DFT results

A Zn atom (bonded to 4 O; 3.30 Å from the defect) at interstitial H (charge -1; as H on metal; nearest metals In at 1.9 Å, In at 1.9 Å, Ga at 3.2 Å, Ga at 3.2 Å and Zn at 3.3 Å) in amorphous InGaZnO4 of low density (4.75 g/cm³) was studied in r2SCAN (remark: not checked against measurements; a learned potential made the glass; usually not the lowest form at this charge; includes a lasting rearrangement of the glass; without the cell's charged background, about 0.2 eV higher per unit of positive charge; with the core hole its sign may differ), where its Zn 1s BE shift (initial state only) vs. mean Zn BE of the defect-free film equals -0.21 eV and its initial-state zinc 1s core-electron binding energy minus that of the same atom without the defect equals 0.02 eV.